First-principles data

A (100) slab of tetragonal ZrPS in P4/nmm (thickness t = 5.3 Å) was studied in r2SCAN meta-GGA, where its average DOS within approximately ±0.2 eV of the Fermi level equals 0.329 states/eV per atom.
Within HSE06 hybrid DFT, the (001) surface of CuTiGe in I4/mmm (13.0 Å film) is found to have a calculated band gap of 0.00 eV.
P substituting for S (PS) (site 3 of 3) in monoclinic GaAg2S3 in Cc (substitution level 1/24) was studied in HSEsol, where its average DOS within approximately ±0.4 eV of the Fermi level equals 0.406 states/eV per atom.
tetragonal Cu3SbTe4 in I-42m was studied in r2SCAN meta-GGA, where its cell parameter a equals 6.077 Å and its lattice constant c equals 12.09 Å.
Within PBEsol+DMFT, a (110) slab of tetragonal CoRh in P4/mmm (thickness t = 9.2 Å) is found to have a largest long-lived d-shell local moment in the paramagnetic state of 1.551 μB, a maximum instantaneous local moment of a d shell of 1.907 μB and a m*/m_band of 3.006.
Bi substituting for Se (BiSe) (site 3 of 4) in trigonal TiHf3Se4Te4 in P3m1 (substitution level 1/12) was studied in HSE06+D3(BJ), where its average DOS within approximately ±0.4 eV of the Fermi level equals 0.196 states/eV per atom.
Within HISS, a two-dimensional crystal of orthorhombic CoC4N2H4Cl2 in Cmmm (3-layer) is found to have a net spin moment of 0.23 μB/atom.
Within GGA-PBEsol, Bi substituting for Cu (BiCu) in chalcopyrite copper indium sulfide in I-42d (substitution level 1/8) is found to have an energy of substitution of 2.24 eV.
A neutral Pd-on-Sn antisite defect (PdSn) in hexagonal Sn2Pd6Te in P-62m (27-atom supercell, elemental reference states) was studied in r2SCAN+SOC (remark: doubtful), where its E_form equals 1.07 eV.
Within GGA-PBEsol, Ge substituting for In (GeIn) (site 1 of 2) in tetragonal In3PdPt12 in P4/mmm (substitution level 1/6) is found to have an energy of substitution of 0.45 eV.
A neutral As-on-Au antisite defect (AsAu) in hexagonal AuSrAs in P-6m2 (supercell of 24 atoms) was studied in r2SCAN meta-GGA, where its average nearest-neighbor outward relaxation at the defect site equals 0.145 Å and its greatest distance moved by any host atom equals 0.145 Å.
P substituting for Se (PSe) in orthorhombic Cd3Se2Te in Imm2 (substitution level 1/10) was studied in r2SCAN meta-GGA, where its cell parameter a equals 4.403 Å, its b equals 13.28 Å, its lattice constant c equals 6.275 Å, its ⟨d⟩ from the doped site to its 4 NNs equals 2.502 Å and its ΔV/V (per-atom volumes) equals -0.939 %.
A (110) slab of tetragonal NiPdPt3Fe5 in P4mm (thickness t = 5.6 Å) was studied in HSE06 hybrid DFT, where its calculated band gap equals 0.00 eV.
Bi substituting for Se (BiSe) (site 1 of 3) in monoclinic Hg4CdSe3Te2 in C2 (substitution level 1/9) was studied in GGA-PBEsol, where its energy of substitution equals 1.33 eV.
A (10-10) slab of hexagonal BiSrK in P6_3/mmc (thickness t = 10.2 Å) was studied in MACE-MPA-0 (machine-learned potential), where its γ_surf equals 0.63 J/m².
Within GGA-PBEsol, Li substituting for Mg (LiMg) in tetragonal TiHf2Mg2 in I4/mmm (substitution level 1/10) is found to have an energy of substitution of 0.18 eV.
A (010) slab of orthorhombic MoUC2 in Pnma (thickness t = 7.9 Å) was studied in r2SCAN meta-GGA, where its γ_surf equals 3.02 J/m².
Within HSE06 hybrid DFT, Se substituting for O (SeO) in rhombohedral perovskite potassium niobium oxide (substitution level 1/21) is found to have a calculated largest eigenvalue gap in the neighborhood of the Fermi level of 2.569 eV and a calculated gap between the highest occupied and lowest unoccupied levels of 2.569 eV.
A neutral Si vacancy (site 7 of 8) in SnGe5Si8 in Cm (28-atom cell, from the pure elements) was studied in PET-OMat-S (machine-learned potential), where its E_form equals 2.49 eV.
Within GGA-PBEsol, a (100) slab of tetragonal VTaGe in P4/nmm (thickness t = 7.1 Å) is found to have a γ_surf of 2.64 J/m².
A neutral H vacancy (site 1 of 4) in Cs2NH5 in Cm (32-atom cell, from the pure elements) was studied in PET-OMat-S (machine-learned potential), where its E_form equals 0.22 eV.
Within SevenNet-l3i5+D3(BJ) (machine-learned potential), Sc6AlN7 in C2/m is found to have an average volume per atom of 10.8 Å³ per atom.
Fe substituting for Ti (FeTi) in half-Heusler PtTiGe in F-43m (substitution level 1/8) was studied in r2SCAN+rVV10, where its energy of substitution equals 2.85 eV.
Within HSE06 hybrid DFT, Rh substituting for Mo (RhMo) in orthorhombic molybdenum diphosphide in Cmc2_1 (substitution level 1/12) is found to have an energy of substitution of 0.94 eV.